Calculated properties

We ran r2SCAN+rVV10//rev-vdW-DF2 on CH₃CHO(a) → CH₃CO(a) + H(a) on RhAl(110)-Al/Rh (remark: the same calculation in rev-vdW-DF2 missed its lab check) and found that its intrinsic activation energy of the surface step, from the adsorbed reactant is 0.42 eV and its E_TS relative to the gas-phase reactant is -0.78 eV.
When (cyclopentadienyl)tris(dimethylamido)hafnium adsorbed on a full inhibitor layer of acetylacetone (enol) (bound by Hacac + OH* → C5H7O2* + H2O; 3.3 per nm²) on a-HfO₂ slab with 6.7 surface OH per nm² (in-plane cell area 1.19 nm², pressure of the gas 10 Pa) is calculated with transition-state theory on ωB97M-V//r2SCAN+rVV10 (remark: not checked against measurements; one patch of a glass that a learned potential made; with estimated vibrations), the log10(equilibrium coverage) of the molecularly adsorbed species at 250 °C, as a fraction of sites and with reactions neglected is -7.6.
When gaseous Ag(PMe3) (name: (trimethylphosphine)silver) is calculated with binary-encounter-Bethe (BEB) theory on Hartree-Fock orbitals with an ωB97M-V threshold (remark: not checked against measurements; Hartree-Fock's electronic state may differ from DFT's), the total ionisation cross section σ_ion for 50 eV electrons is 16.8 Å², the total ionisation cross section σ_ion for 70 eV electrons is 17.5 Å², the total ionisation cross section σ_ion for 100 eV electrons is 16.9 Å², the total ionisation cross section σ_ion for 200 eV electrons is 13.4 Å², the total ionisation cross section σ_ion for 500 eV electrons is 7.97 Å² and the total ionisation cross section σ_ion for 1000 eV electrons is 4.86 Å².
When the hcp Ru(0001) / about 10 Å of melt-quenched TaN / hcp Ru(0001) junction (the lowest in energy of 3 small samples, listed from the bottom up, close-packed rows parallel) is calculated with RPBE (remark: the same calculation in r2SCAN missed its lab check; a learned potential made the glass), the W_sep,rigid at the weakest cut is 3.83 J m-2, the relaxed W_sep at the weakest rigid cut is 2.47 J m-2, the unrelaxed separation work between the underlying Ru and the TaN is 3.90 J m-2 and the unrelaxed W_ad, TaN/upper Ru is 4.90 J m-2.
We ran DFT (PBEsol) on LaOs₂B₂ (Fddd, no. 70) (r2SCAN-relaxed structure, a < b < c) and found that its G/A (ballistic) across (001) is 0.338 ×10¹⁵ S/m², its G/A (ballistic) across (100) is 0.207 ×10¹⁵ S/m², its G/A (ballistic) across (010) is 0.333 ×10¹⁵ S/m², its G/A (ballistic) across (110) is 0.258 ×10¹⁵ S/m², its G/A (ballistic) across (101) is 0.274 ×10¹⁵ S/m² and its G/A (ballistic) across (011) is 0.348 ×10¹⁵ S/m².
We ran a mean-field microkinetic model on rev-vdW-DF2 (worse than guessing on published processes) on thermal Ru ALD (precursor: Ru(TMM)(CO)₃, first reactant: O₂, second reactant: H₂, substrate: Ru(10-15)) (doses: 10 Pa for 2 s then 100 Pa for 10 s then 100 Pa for 10 s, with 5 s purges, tmm: trimethylenemethane) (remark: this model missed its lab check; every site acts as a step edge in the model; the precursor already loosens a ligand as it lands; the model has no sink for the precursor's carbon, so any that stays limits growth; no growth of Ru; that may be false, as this functional puts deposition too far uphill) and found that its net Ru growth per cycle at 100 °C is 0.039 atoms/nm².
When the gas-phase dissociative electron attachment e⁻ + Hdmap → dmap⁻ + H (parent molecule: 1-dimethylamino-2-propanol, dmap: 1-dimethylamino-2-propoxyl radical) is calculated with B2GP-PLYP-D3(BJ)//ωB97X-D3(BJ) (remark: not checked against measurements), the 0 K thermochemical threshold energy is 2.57 eV.
We ran transition-state theory on r2SCAN+rVV10 (no better than guessing on published processes) on the initial uptake of (cyclopentadienyl)tris(dimethylamido)hafnium after the inhibitor 1,3-dimethylimidazol-2-ylidene (100 Pa; a full layer wherever it stays) on Cu(111) (clean) vs. a-HfO₂ (6.7 OH nm⁻²) (precursor partial pressure 10 Pa) (remark: this method missed its lab check on sticking probabilities; first steps on ideal surfaces, not a film's selectivity; one patch of a glass that a learned potential made; this approach missed its lab check on selectivity; uptake on Cu(111) is rough) and found that its log10[uptake rate on Cu(111) / uptake rate on HfO₂] at 150 °C is -17.0, its log10[uptake rate on Cu(111) / uptake rate on HfO₂] at 250 °C is -15.4 and its log10[uptake rate on Cu(111) / uptake rate on HfO₂] at 350 °C is -13.9.
When Ir replacing Al (IrAl) in wurtzite aluminum nitride (charge +2, atom: Al with 4 N at 1.86 to 1.95 Å, 3.0 Å from the defect) is calculated with r2SCAN ΔSCF (remark: such values missed their lab check, which had only other elements), the Al 2p core-electron binding energy shift (ΔCEBE) relative to the pristine lattice is 1.04 eV, the initial-state contribution to the Al 2p core-level shift relative to the perfect crystal is 1.09 eV and the final-state term of the Al 2p CLS (referenced to the defect-free bulk) is -0.05 eV.
We ran one-shot HSE06 on r2SCAN+rVV10 orbitals and geometries on an M-phase (P21/c) Hf₀.₅Zr₀.₅O₂ (-101) film with 8 layers of metal ions and vacuum on both sides (layered Hf/Zr ordering, 4 adsorbed H₂O per face, 35 Å² surface cell) (remark: this method missed its lab check; some molecules are loosely bound and turn easily; sensitive to the arrangement of H; the k-mesh can miss a band edge) and found that its ionization energy from the bulk VBM averaged over both surfaces is 7.68 eV.
When an intermediate of the gas-phase ligand exchange MoCl4 + Al(N(CH3)2)3 → Mo(N(CH3)2)Cl3 + Al(N(CH3)2)2Cl (triplet state, old and new bonds both present) is calculated with ωB97M-V//ωB97X-D3(BJ) (remark: not checked against measurements), the enthalpy at 298 K with respect to the infinitely separated reactants is -209.7 kJ/mol.
When an O atom (bonded to 5 Zn; 3.61 Å from the defect) at interstitial H (charge -1; as a hydroxyl; nearest metals In at 2.3 Å, Zn at 2.4 Å, Zn at 2.5 Å, Zn at 2.5 Å and Zn at 2.6 Å) in amorphous indium-zinc oxide (1:5 In:Zn) is calculated with DFT (r2SCAN) (remark: not checked against measurements; a learned potential made the glass; metals trap two of the electrons, and in HSE06 such forms are almost never as stable as charge +1; without the cell's charged background, about 0.2 eV higher per unit of positive charge; with the core hole its sign may differ), the initial-state O 1s core-level binding energy shift relative to the O average in the defect-free film is 0.40 eV and the change in the atom's initial-state O 1s binding energy on introducing the defect is -0.19 eV.
We ran rev-vdW-DF2 on a 5-layer stack of BN in Ab Ca Ab Bc Cb stacking (registry given bottom first, anions in caps) (remark: not checked against measurements) and found that its vdW gap d_vdW between layers 1 and 2 from the bottom (atomic plane to atomic plane) is 3.269 Å, its vdW gap d_vdW between layers 2 and 3 from the bottom (atomic plane to atomic plane) is 3.258 Å, its vdW gap d_vdW between layers 3 and 4 from the bottom (atomic plane to atomic plane) is 3.262 Å and its vdW gap d_vdW between layers 4 and 5 from the bottom (atomic plane to atomic plane) is 3.289 Å.
We ran hybrid DFT (HSE06) on an O vacancy near the SiO₂/Si(001) interface (model 2) (5.2 Å from interface 1 in a-SiO₂, coordinated by 2 Si) (remark: one site in one model; one charge is only metastable; this method missed its lab check; includes rebonding) and found that its ΔQ = (Σ m_i ΔR_i²)^½ between charge states +1 and 0 is 12.1 amu^½ Å.
When a vacancy–Li defect pair (VO–LiZn) in IGZO (InGaZnO₄) (P2/m, no. 10) (Ga and Zn ordered in rows, charge +1, on the O site with 1 Zn at 1.98 Å and 3 In at 2.15 to 2.17 Å, atom: O with 1 Ga at 1.89 Å, 1 Li at 1.91 Å, 1 Zn at 1.99 Å and 1 In at 2.37 Å, 1.9 Å from the defect) is calculated with HSE06 ΔSCF on r2SCAN geometries (remark: such values missed their lab check), the O 1s core-level shift relative to the same site in the perfect crystal is -0.21 eV and the O 1s core-level binding energy shift relative to the average over O sites in the perfect crystal is -0.15 eV.
When one extra Al atom in porous carbon-doped silicon oxide (SiCOH) with two methyl groups for each three Si (q = +1 e, averaged over the simulation cells) is calculated with DFT (r2SCAN) (remark: the glass is a bond-switching model), the Bader charge of Al at the migration saddle point is 1.78 e, the total magnetic moment at the transition state of migration is 0 Bohr magnetons, the d_min(Al–X), X = any atom, migration saddle point is 1.57 Å and the deformation energy of the glass at the diffusion transition state is 4.34 eV.
When Al-Mo divacancy in Al5Mo (R-3c) is calculated with PBEsol + transition-state theory with r2SCAN vibrations (remark: the same calculation in r2SCAN missed its lab check on diffusion in compounds; a lower path may exist), the log10 of the defect diffusivity in the basal plane in cm²/s at 300 °C is -31.6.
We ran DFT (PBEsol) on vacancy-compensated Sc-doped Pca2₁ Hf₀.₂₅Zr₀.₇₅O₂, Sc on 6.25% of cation sites and vacancies on 1.56% of O sites (0 GPa, Zr₂₃Hf₇Sc₂O₆₃ quasirandom supercell, single configuration) (remark: not checked against measurements) and found that its cell length a is 5.241 Å, its b-axis lattice constant is 5.042 Å and its cell parameter c is 5.074 Å.
When the aqueous conversion of [Ti(C2H7O7P2)(OH)(H2O)3]²⁺ (octahedral, singlet, ligand bound by 2 phosphoryl O, protonated at alcohol O and phosphoryl O ×3) to [Ti(C2H8O7P2)(OH)2(H2O)2]²⁺ (octahedral, singlet, ligand bound by 2 phosphoryl O, protonated at alcohol O and phosphoryl O ×4) (balanced by liquid water; ligand, in any protonation state: 1-hydroxyethane-1,1-diphosphonate) is calculated with ωB97M-V/SMD//B3LYP-D4 with 12 explicit outer waters and a learned potential's vibrations (remark: not checked against measurements; unsure by about 10 kJ/mol), the ΔG°(25 °C) is 1.0 kJ/mol.
When Se on As's site at the antiphase boundary on (110) in GaAs (F-43m) (after sliding sideways from the ideal structure, charge +1, relative to its site in the bulk) is calculated with HSE06 on r2SCAN geometries (VASP) (remark: not checked against measurements), the relative energy of the site adjacent to 1 As and 3 Ga atoms at a distance of 1.1 Å from the middle of the fault is 0.389 eV and the site energy ΔE for 4-fold Ga coordination, 3.0 Å from the central plane of the planar defect is -0.043 eV.
When gallium-doped TiO₂ anatase (2 Ga in place of titanium and 1 vacant oxygen site in 8 formula units) (lowest-energy configuration found, relaxed to zero stress, space group C2/m, parent anatase axes with a ≤ b, single domain at 0 K and constant strain) is calculated with DFT (PBEsol) (remark: the same calculation in r2SCAN+rVV10 missed its lab check; the anatase cell is probably only metastable), the smallest principal static dielectric constant ε_s,min is 18.4, the middle eigenvalue of ε_static is 24.1 and the largest principal zero-frequency dielectric constant is 37.2.
We ran HSE06 on r2SCAN geometries on a Zn atom (bonded to 4 O at 1.91 to 1.99 Å) in amorphous In-Ga-Zn oxide (In:Ga:Zn = 1:2:1) (defect-free, quenched sample 4) (remark: such values missed their lab check; a learned potential made the glass) and found that its ⁶⁷Zn NQCC (C_Q) is 17.9 MHz.
When Cr(CO)₆ on an otherwise clean Rh(111) surface (non-dissociative adsorption, θ = 1.01 nm⁻²) is calculated with vdW-DF2 (remark: the same calculation in r2SCAN+rVV10 missed its lab check; at best metastable, as a reacted form is lower in r2SCAN+rVV10), the E_ad (negative values indicate attraction to the surface) is -0.39 eV.
We ran rev-vdW-DF2//r2SCAN+rVV10 on the reaction N-SiH2(NEt2)* + H → N-SiH2* + HNEt2 (ligand's removal by a hydrogen atom; following N-H* + SiH2(NEt2)2 → N-SiH2(NEt2)* + HNEt2; the grafted Si is bonded to one NH of the surface) on β-Si₃N₄(0001) bearing 6.0 NH₂ groups and 6.0 NH groups per nm² (in-plane supercell area 1.50 nm²) (remark: not checked against measurements; the saddle covers only part of the step) and found that its activation energy from the adsorbed state is 0.23 eV, its ΔE‡ measured from the infinitely separated reactants is 0.18 eV and its ΔE‡_rev (adsorbed products) is 0.23 eV.